Relaxed structures from a DFT study of Ir on W's site at the top of the slip by 1/2[11-1] on (112) in W (Im-3m)

They can include metastable forms and reference structures, such as a clean host or a free molecule. Learned potentials proposed many of the starting structures, and made any amorphous part.

A guest at one site (IrW101), relaxed in r2SCAN with the slip held:
102
Lattice="0 -8.9631 0 8.2331 4.4815 0 0.6495 -2.2408 22.1807" pbc="T T T"
W 3.659 -6.721 0.549
W 0.915 -2.242 0.55
W 3.66 -2.242 0.549
W 0.916 -6.721 0.551
W 6.402 -2.24 0.55
W 6.403 2.24 0.551
W 1.829 -4.481 1.844
W 4.574 -4.481 1.847
W 7.319 -4.482 1.846
W 1.829 -0.001 1.843
W 4.573 0 1.844
W 7.319 0 1.845
W 2.744 -6.721 3.141
W 2.743 -2.241 3.141
W 5.491 -2.241 3.141
W 8.232 -2.241 3.14
W 5.49 2.241 3.141
W 8.232 2.241 3.14
W 0.914 -8.963 4.441
W 0.913 -4.481 4.438
W 3.659 -4.482 4.437
W 6.405 -4.481 4.444
W 3.663 -0.001 4.422
W 6.402 0 4.435
W 1.83 -6.725 5.735
W 4.572 -6.723 5.733
W 1.83 -2.239 5.734
W 4.571 -2.24 5.733
W 7.32 -2.241 5.735
W 7.32 2.242 5.735
W 2.742 -4.482 7.021
W 5.487 -4.481 7.015
W 8.243 -4.481 7.021
W 2.749 0.001 6.994
W 5.481 0 7.021
W 8.231 -0.001 7.008
W 0.917 -6.708 8.317
W 3.65 -6.734 8.319
W 0.919 -2.254 8.315
W 3.65 -2.229 8.32
W 6.409 -2.239 8.313
W 6.41 2.237 8.312
Ir 1.86 -8.96 9.48
W 1.844 -4.482 9.606
W 4.591 -4.482 9.596
W 7.294 -4.484 9.61
W 4.565 0 9.618
W 7.29 0 9.599
W 1.545 -6.774 11.06
W 4.317 -6.686 11.113
W 4.319 -2.279 11.113
W 7.063 -2.252 11.099
W 1.545 -2.187 11.057
W 7.062 2.251 11.1
W 2.491 -8.963 12.324
W 2.467 -4.482 12.384
W 5.222 -4.482 12.39
W 7.959 -4.481 12.413
W 5.218 0 12.368
W 7.983 0 12.372
W 0.654 -6.728 13.667
W 3.389 -6.726 13.671
W 6.139 -6.729 13.687
W 0.655 -2.235 13.666
W 3.389 -2.237 13.67
W 6.138 -2.234 13.688
W 1.568 -8.963 14.956
W 1.565 -4.481 14.956
W 4.309 -4.482 14.966
W 7.054 -4.482 14.966
W 4.3 0 14.95
W 7.055 0 14.955
W 2.478 -6.721 16.251
W 5.223 -6.722 16.254
W 2.478 -2.241 16.25
W 5.223 -2.241 16.253
W 7.969 -2.24 16.257
W 7.969 2.24 16.258
W 0.65 -8.963 17.546
W 3.395 -8.963 17.547
W 0.649 -4.482 17.548
W 3.393 -4.481 17.55
W 6.138 0 17.547
W 6.137 -4.481 17.553
W 1.565 -6.723 18.845
W 4.308 -6.723 18.845
W 7.053 -6.722 18.845
W 1.564 -2.24 18.845
W 4.308 -2.24 18.844
W 7.053 -2.241 18.844
W 2.478 -8.963 20.139
W 2.478 -4.481 20.14
W 5.223 -4.482 20.141
W 7.969 -4.482 20.141
W 5.223 0 20.14
W 7.969 0 20.138
W 0.649 -6.722 21.435
W 3.395 -6.723 21.436
W 6.139 -6.723 21.435
W 0.649 -2.241 21.435
W 3.393 -2.24 21.436
W 6.139 -2.24 21.436

A guest at one site (IrW101), relaxed in r2SCAN with the slip held:
102
Lattice="0 -8.9631 0 8.2331 4.4815 0 0.6495 -2.2408 22.1807" pbc="T T T"
W 0.915 -6.722 0.549
W 3.658 -6.723 0.549
W 0.915 -2.241 0.549
W 6.404 2.241 0.549
W 3.659 -2.24 0.551
W 6.404 -2.241 0.55
W 1.828 -4.481 1.845
W 4.575 -4.482 1.844
W 7.318 -4.482 1.845
W 1.828 -0.001 1.845
W 4.575 0.001 1.844
W 7.318 0 1.845
W 2.747 -6.722 3.135
W 2.743 -2.241 3.141
W 5.492 -2.24 3.146
W 8.231 -2.241 3.142
W 5.486 2.241 3.138
W 8.232 2.241 3.14
W 0.915 -8.96 4.438
W 0.915 -4.484 4.438
W 3.66 -4.48 4.434
W 6.403 -4.48 4.438
W 3.659 -0.002 4.434
W 6.403 -0.002 4.438
W 1.833 -6.722 5.703
W 4.569 -6.722 5.734
W 1.825 -2.241 5.733
W 4.567 -2.241 5.732
W 7.337 -2.241 5.745
W 7.312 2.24 5.72
W 2.739 -4.502 7.014
W 5.497 -4.477 7.007
W 8.231 -4.499 7.013
W 2.738 0.021 7.015
W 5.497 -0.004 7.007
W 8.23 0.017 7.015
Ir 0.93 -6.724 8.257
W 3.677 -6.721 8.314
W 0.913 -2.241 8.312
W 3.652 -2.241 8.303
W 6.384 -2.24 8.31
W 6.4 2.241 8.324
W 1.856 -8.987 9.604
W 1.856 -4.461 9.603
W 4.546 -4.467 9.594
W 7.324 -4.439 9.567
W 4.543 -0.012 9.593
W 7.319 -0.041 9.569
W 1.576 -6.723 11.041
W 4.297 -6.721 11.091
W 1.556 -2.242 11.112
W 4.318 -2.239 11.102
W 7.024 -2.241 11.123
W 7.082 2.24 11.072
W 2.479 -8.956 12.372
W 2.478 -4.49 12.369
W 5.225 -4.488 12.388
W 7.967 -4.48 12.378
W 5.225 0.007 12.388
W 7.967 -0.002 12.38
W 0.653 -6.723 13.666
W 3.39 -6.722 13.676
W 6.141 -6.722 13.674
W 0.65 -2.241 13.684
W 3.394 -2.241 13.685
W 6.137 -2.241 13.688
W 1.563 -8.96 14.959
W 1.563 -4.484 14.961
W 4.308 -4.482 14.961
W 7.056 -4.482 14.962
W 4.308 0.001 14.961
W 7.054 0 14.962
W 2.479 -6.723 16.253
W 5.224 -6.722 16.254
W 2.479 -2.24 16.256
W 5.224 -2.242 16.258
W 7.968 -2.241 16.255
W 7.966 2.241 16.256
W 0.65 -4.482 17.55
W 0.65 -8.963 17.55
W 3.394 -8.962 17.551
W 3.394 -4.482 17.552
W 6.137 -4.482 17.55
W 6.138 0.001 17.551
W 1.564 -6.722 18.846
W 4.307 -6.722 18.846
W 7.054 -6.723 18.846
W 1.564 -2.241 18.845
W 4.309 -2.241 18.847
W 7.053 -2.241 18.846
W 2.478 -8.963 20.142
W 2.479 -4.482 20.142
W 5.224 -4.482 20.141
W 7.968 -4.481 20.141
W 5.224 0 20.142
W 7.967 0.001 20.141
W 0.649 -6.722 21.436
W 3.395 -6.722 21.435
W 6.138 -6.722 21.437
W 0.65 -2.241 21.436
W 3.395 -2.241 21.435
W 6.137 -2.24 21.437

A guest at one site (IrW101), relaxed in r2SCAN with the slip held:
102
Lattice="0 -8.9631 0 8.2331 4.4815 0 0.6495 -2.2408 22.1807" pbc="T T T"
W 0.915 -6.723 0.55
W 3.658 -6.721 0.549
W 0.915 -2.24 0.55
W 3.658 -2.242 0.55
W 6.405 -2.241 0.55
W 6.405 2.24 0.549
W 1.828 -4.482 1.843
W 4.573 -4.482 1.843
W 1.828 0 1.844
W 4.576 0 1.838
W 7.316 0 1.841
W 7.323 -4.481 1.853
W 2.746 -6.725 3.14
W 2.746 -2.238 3.141
W 5.489 -2.241 3.137
W 8.231 -2.243 3.141
W 5.489 2.241 3.137
W 8.232 2.243 3.141
W 0.907 -4.481 4.424
W 3.658 -4.482 4.43
W 6.39 -4.482 4.442
W 3.665 0 4.411
W 6.4 0 4.434
W 0.935 -8.963 4.458
W 1.83 -6.701 5.718
W 4.564 -6.748 5.736
W 1.83 -2.26 5.719
W 4.564 -2.216 5.736
W 7.328 -2.247 5.726
W 7.327 2.246 5.726
W 2.75 -4.482 6.999
W 5.48 -4.482 7.01
W 8.21 -4.481 7.005
Ir 2.732 0.003 7.02
W 5.517 -0.001 7.002
W 8.243 0 7.011
W 0.927 -6.743 8.283
W 3.662 -6.706 8.314
W 3.66 -2.257 8.311
W 0.928 -2.22 8.284
W 6.389 -2.241 8.306
W 6.389 2.241 8.305
W 1.819 -8.962 9.615
W 1.846 -4.481 9.584
W 4.556 -4.482 9.603
W 7.343 -4.481 9.589
W 4.547 -0.001 9.556
W 7.334 0 9.583
W 1.556 -6.734 11.09
W 4.318 -6.734 11.087
W 1.557 -2.228 11.091
W 4.321 -2.231 11.086
W 7.051 -2.239 11.097
W 7.05 2.239 11.096
W 2.48 -8.964 12.388
W 2.483 -4.482 12.369
W 5.224 -4.482 12.39
W 7.969 -4.481 12.383
W 5.22 0 12.377
W 7.965 0.001 12.38
W 0.65 -6.722 13.682
W 3.393 -6.722 13.681
W 6.138 -6.722 13.682
W 0.65 -2.242 13.682
W 3.394 -2.241 13.68
W 6.139 -2.241 13.682
W 1.563 -8.963 14.964
W 1.565 -4.481 14.959
W 4.309 -4.481 14.962
W 7.054 -4.482 14.965
W 4.309 -0.001 14.964
W 7.052 0 14.962
W 2.48 -6.722 16.257
W 5.223 -6.723 16.258
W 2.479 -2.241 16.257
W 5.224 -2.241 16.257
W 7.968 -2.24 16.258
W 7.968 2.24 16.257
W 0.651 -8.963 17.552
W 3.394 -8.963 17.552
W 0.65 -4.482 17.551
W 3.394 -4.481 17.551
W 6.138 -4.482 17.552
W 6.138 0 17.553
W 1.565 -6.722 18.846
W 4.308 -6.723 18.848
W 7.054 -6.723 18.847
W 1.564 -2.24 18.847
W 4.308 -2.241 18.848
W 7.054 -2.241 18.847
W 2.479 -8.963 20.143
W 2.479 -4.482 20.142
W 5.224 -4.482 20.141
W 7.967 -4.481 20.143
W 5.224 0 20.141
W 7.967 0 20.143
W 0.651 -6.722 21.436
W 3.394 -6.722 21.434
W 6.139 -6.722 21.439
W 0.649 -2.242 21.437
W 3.394 -2.24 21.435
W 6.136 -2.241 21.437

A guest at one site (IrW101), relaxed in r2SCAN with the slip held:
102
Lattice="0 -8.9631 0 8.2331 4.4815 0 0.6495 -2.2408 22.1807" pbc="T T T"
Ir 0.916 -6.723 0.544
W 3.687 -6.723 0.547
W 0.915 -2.241 0.548
W 3.654 -2.241 0.547
W 6.375 -2.24 0.548
W 6.409 2.241 0.549
W 4.562 -4.485 1.839
W 7.331 -4.457 1.826
W 4.562 0.004 1.84
W 7.331 -0.025 1.825
W 1.829 -4.461 1.852
W 1.829 -0.022 1.853
W 2.725 -6.723 3.105
W 2.75 -2.241 3.142
W 5.494 -2.241 3.13
W 5.503 2.241 3.124
W 8.233 2.241 3.133
W 8.227 -2.241 3.159
W 0.914 -8.961 4.423
W 0.914 -4.484 4.423
W 3.66 -4.484 4.425
W 6.404 -4.482 4.426
W 3.66 0.002 4.424
W 6.404 0.001 4.426
W 1.832 -6.722 5.72
W 4.569 -6.722 5.71
W 1.83 -2.241 5.721
W 4.577 -2.241 5.722
W 7.317 -2.241 5.726
W 7.319 2.241 5.72
W 2.745 -4.482 6.999
W 5.487 -4.482 7
W 8.234 -4.482 7.001
W 2.745 0 6.999
W 5.487 0 7
W 8.234 0 7.001
W 0.918 -6.723 8.301
W 3.66 -6.722 8.298
W 0.915 -2.241 8.302
W 3.656 -2.241 8.3
W 6.404 -2.241 8.3
W 6.403 2.241 8.297
W 1.829 -8.963 9.589
W 1.829 -4.481 9.589
W 4.574 -4.48 9.587
W 7.318 -4.483 9.59
W 4.576 -0.002 9.587
W 7.317 0.001 9.588
W 1.562 -6.722 11.099
W 4.309 -6.722 11.095
W 1.564 -2.241 11.099
W 4.308 -2.242 11.097
W 7.053 -2.24 11.096
W 7.055 2.24 11.097
W 2.479 -8.963 12.388
W 2.479 -4.482 12.387
W 5.225 -4.482 12.386
W 7.968 -4.481 12.387
W 5.223 0 12.388
W 7.967 0 12.387
W 0.649 -6.722 13.688
W 3.395 -6.721 13.685
W 6.137 -6.723 13.688
W 0.65 -2.241 13.688
W 3.395 -2.242 13.685
W 6.137 -2.241 13.688
W 1.564 -8.963 14.967
W 1.564 -4.481 14.965
W 4.309 -4.482 14.97
W 7.052 -4.482 14.968
W 4.308 0 14.967
W 7.055 0 14.967
W 2.478 -6.722 16.262
W 5.224 -6.723 16.262
W 2.478 -2.241 16.262
W 5.225 -2.241 16.262
W 7.968 -2.241 16.262
W 7.968 2.241 16.263
W 3.395 -8.963 17.55
W 0.647 -8.963 17.557
W 0.649 -4.481 17.555
W 3.393 -4.482 17.556
W 6.144 -4.482 17.566
W 6.135 0 17.554
W 1.565 -6.724 18.853
W 4.31 -6.721 18.85
W 7.051 -6.72 18.852
W 1.565 -2.239 18.853
W 4.309 -2.242 18.85
W 7.052 -2.243 18.852
W 2.484 -8.963 20.117
W 2.479 -4.482 20.143
W 5.218 0 20.146
W 7.963 0 20.134
W 5.209 -4.481 20.153
W 7.988 -4.481 20.172
W 0.65 -6.701 21.425
W 3.382 -6.747 21.45
W 6.151 -6.72 21.436
W 0.65 -2.261 21.424
W 6.15 -2.244 21.435
W 3.381 -2.216 21.45

A guest at one site (IrW101), relaxed in r2SCAN with the slip held:
102
Lattice="0 -8.9631 0 8.2331 4.4815 0 0.6495 -2.2408 22.1807" pbc="T T T"
W 3.647 -6.719 0.546
W 3.646 -2.243 0.546
W 6.417 -2.216 0.533
W 6.417 2.216 0.532
W 0.915 -6.744 0.56
W 0.914 -2.22 0.56
W 1.81 -4.482 1.81
W 4.589 -4.482 1.829
W 7.318 -4.481 1.838
W 1.835 0 1.848
W 4.579 0 1.836
W 7.312 0 1.864
W 2.746 -6.719 3.131
W 2.746 -2.243 3.131
W 5.488 -2.242 3.132
W 8.233 -2.239 3.13
W 5.488 2.242 3.132
W 8.232 2.239 3.13
W 0.915 -8.963 4.427
W 0.917 -4.482 4.425
W 3.653 -4.481 4.416
W 6.405 -4.481 4.425
W 3.662 0 4.427
W 6.402 0 4.431
W 1.83 -6.722 5.72
W 4.573 -6.723 5.721
W 1.83 -2.241 5.72
W 4.573 -2.241 5.721
W 7.319 -2.241 5.721
W 7.319 2.241 5.721
W 2.745 -4.482 6.999
W 5.489 -4.482 6.998
W 8.233 -4.481 7.002
W 2.742 0 7.001
W 5.49 0 7.001
W 8.233 0 7.001
W 0.916 -6.723 8.3
W 3.659 -6.723 8.299
W 0.915 -2.24 8.299
W 3.659 -2.24 8.299
W 6.403 -2.242 8.301
W 6.403 2.242 8.303
W 1.831 -8.963 9.59
W 1.831 -4.482 9.59
W 4.572 -4.48 9.59
W 7.317 -4.481 9.59
W 4.572 -0.001 9.589
W 7.32 -0.001 9.588
W 1.563 -6.722 11.1
W 4.311 -6.721 11.099
W 1.565 -2.241 11.098
W 4.311 -2.242 11.099
W 7.051 -2.241 11.099
W 7.052 2.241 11.099
W 2.48 -8.964 12.386
W 2.48 -4.481 12.387
W 5.224 -4.482 12.389
W 7.968 -4.482 12.389
W 5.223 0.001 12.39
W 7.967 0.001 12.388
W 0.65 -6.722 13.687
W 3.392 -6.723 13.688
W 6.14 -6.722 13.687
W 0.65 -2.241 13.686
W 3.394 -2.241 13.69
W 6.138 -2.241 13.689
W 1.564 -8.964 14.967
W 1.564 -4.481 14.967
W 4.31 -4.482 14.968
W 7.053 -4.481 14.968
W 4.309 0 14.968
W 7.053 0 14.968
W 2.48 -6.722 16.257
W 5.22 -6.722 16.261
W 2.478 -2.241 16.263
W 5.229 -2.241 16.272
W 7.966 -2.241 16.263
W 7.967 2.241 16.261
W 0.65 -8.961 17.558
W 3.395 -8.964 17.556
W 0.65 -4.483 17.559
W 3.395 -4.48 17.557
W 6.137 -4.479 17.558
W 6.137 -0.003 17.558
W 1.57 -6.722 18.824
W 7.048 -6.722 18.84
W 1.564 -2.241 18.85
W 4.304 -6.722 18.852
W 4.293 -2.241 18.86
W 7.073 -2.241 18.878
W 5.236 -4.479 20.142
W 7.969 -4.503 20.129
W 5.236 -0.003 20.142
W 7.968 0.022 20.129
W 2.466 -8.938 20.156
W 2.466 -4.506 20.155
Ir 0.649 -6.722 21.434
W 3.421 -6.723 21.434
W 6.143 -6.722 21.435
W 0.649 -2.241 21.434
W 3.389 -2.241 21.434
W 6.111 -2.24 21.435
